Computed values

1. cubic Ta (space group Im-3m), tin atoms randomly occupying tantalum lattice sites, N_defects/N_sites = 6.0/100: DFT (PBEsol) smallest nearest-neighbour separation between tin atoms 3.08 Å, closest Sn···Ta contact 2.82 Å, smallest nearest-neighbour separation between tantalum atoms 2.72 Å